crystal  space group  theory  result  measured
triclinic PbMg39O40  P-1, #2  r2SCAN meta-GGA  density ρ 3.93 g cm⁻³; E_hull (compound itself excluded from the hull) 50 meV/atom; cohesive energy 5.18 eV per atom  -
TlPbCl3  Pnma  r2SCAN+rVV10  density ρ 5.61 g cm⁻³; E_hull (compound itself excluded from the hull) 42 meV/atom; cohesive energy 3.21 eV per atom  -
monoclinic Sc5Hf6N12  C2/m, #12  r2SCAN meta-GGA  density ρ 8.84 g cm⁻³; E_hull (compound itself excluded from the hull) 27 meV/atom; cohesive energy 7.07 eV per atom; Fermi-level density of states 0.17 per eV per atom  -
cubic Mn4Co5Si4  P-43m, #215  r2SCAN meta-GGA  density ρ 6.36 g cm⁻³; E_hull (compound itself excluded from the hull) 210 meV/atom; cohesive energy 4.50 eV per atom; Fermi-level density of states 0.30 per eV per atom  -
trigonal Fe4Ge(BO3)4(SO4)2  P-3, #147  r2SCAN+U+rVV10  density ρ 3.92 g cm⁻³; E_hull (compound itself excluded from the hull) 64 meV/atom  -
triclinic Be7H4Te5  P1, #1  r2SCAN+rVV10  density ρ 4.31 g cm⁻³; cohesive energy 3.38 eV per atom  -
monoclinic Hf15NbGe16  Cm, #8  r2SCAN meta-GGA  density ρ 11.30 g cm⁻³; E_hull (compound itself excluded from the hull) 30 meV/atom; cohesive energy 5.79 eV per atom; Fermi-level density of states 0.26 per eV per atom  -
orthorhombic OsSbS  Fdd2, #43  r2SCAN+rVV10  density ρ 10.27 g cm⁻³; E_hull (compound itself excluded from the hull) 30 meV/atom; cohesive energy 5.14 eV per atom  OsSbS (arsenopyrite type, P21/c): density 10.35 g/cm³ (298 K, X-ray density)
monoclinic ScWN3  C2/c, #15  MS2  density ρ 6.45 g cm⁻³  -
Li3SbTe3  P213  r2SCAN+D4  density ρ 4.67 g cm⁻³; E_hull (compound itself excluded from the hull) 110 meV/atom  -
tetragonal SiS2  P4_2/nmc, #137  r2SCAN meta-GGA  density ρ 1.83 g cm⁻³; cohesive energy 4.25 eV per atom  SiS2 (Ibam): density 2020 kg/m³ (298 K), cohesive energy 4.21 eV per atom (heats of formation)
Pb2HfO6  Pbcn  r2SCAN meta-GGA  density ρ 9.63 g cm⁻³; E_hull (compound itself excluded from the hull) 17 meV/atom; cohesive energy 5.12 eV per atom  -
rhombohedral Re7NiSi8  R3, #146  r2SCAN meta-GGA  density ρ 12.34 g cm⁻³; E_hull (compound itself excluded from the hull) 75 meV/atom; cohesive energy 6.22 eV per atom; Fermi-level density of states 0.49 per eV per atom  -
triclinic Li4GaAl3O8  P1, #1  r2SCAN meta-GGA  density ρ 3.11 g cm⁻³; E_hull (compound itself excluded from the hull) 6 meV/atom; cohesive energy 5.44 eV per atom  -
monoclinic Ru3IrTe8  P2/m, #10  r2SCAN meta-GGA  density ρ 8.95 g cm⁻³; E_hull (compound itself excluded from the hull) 30 meV/atom; cohesive energy 4.04 eV per atom; Fermi-level density of states 0.44 per eV per atom  -
trigonal PdPtGa2Al  P3m1, #156  r2SCAN meta-GGA  density ρ 9.65 g cm⁻³; E_hull (compound itself excluded from the hull) 32 meV/atom; cohesive energy 4.53 eV per atom; Fermi-level density of states 0.19 per eV per atom  -
tetragonal Ta2Ir2GaSb  I-42d, #122  r2SCAN+rVV10  density ρ 13.85 g cm⁻³; E_hull (compound itself excluded from the hull) -50 meV/atom; cohesive energy 6.91 eV per atom  -
rhombohedral Li8HfO6  R-3, #148  r2SCAN meta-GGA  density ρ 4.17 g cm⁻³; E_hull (compound itself excluded from the hull) -1 meV/atom; cohesive energy 4.80 eV per atom  -
tetragonal HfNbSi2SbSe  P4/nmm, #129  r2SCAN meta-GGA  density ρ 8.03 g cm⁻³; cohesive energy 5.30 eV per atom; Fermi-level density of states 0.16 per eV per atom  -
monoclinic YOF  P2_1/c, #14  r2SCAN meta-GGA  density ρ 4.84 g cm⁻³; E_hull (compound itself excluded from the hull) 6 meV/atom; cohesive energy 6.82 eV per atom  YOF (phase not stated): density 5.18 g/cm³
orthorhombic Ta9S5  Aem2, #39  r2SCAN meta-GGA  density ρ 11.80 g cm⁻³; E_hull (compound itself excluded from the hull) 29 meV/atom; cohesive energy 6.93 eV per atom; Fermi-level density of states 0.21 per eV per atom  -
MgIn2AlSb3Te  P1  r2SCAN+rVV10  density ρ 4.86 g cm⁻³; cohesive energy 3.05 eV per atom  -
In3Ga4Al5As12  I-4  r2SCAN meta-GGA  density ρ 4.76 g cm⁻³; E_hull (compound itself excluded from the hull) 10 meV/atom; cohesive energy 3.45 eV per atom  -
GeSiTeSe3  P1  r2SCAN meta-GGA  density ρ 4.36 g cm⁻³; E_hull (compound itself excluded from the hull) 32 meV/atom; cohesive energy 3.39 eV per atom  -